Calculated properties

crystal, system, method, remark, ⁷¹Ga quadrupolar coupling constant C_Q [MHz]
"InGaZnO4 (amorphous, low density, 4.75 g/cm³)", "Ga atom (bonded to 4 O; 2.58 Å from the defect) at an O vacancy (charge +2; the missing O was bonded to 1 In and 2 Ga; nearest metals In at 2.5 Å, Ga at 2.6 Å, Ga at 2.8 Å, Zn at 3.3 Å and Zn at 3.3 Å)", HSE06 on r2SCAN geometries, such values missed their lab check; a learned potential made the glass, 27.9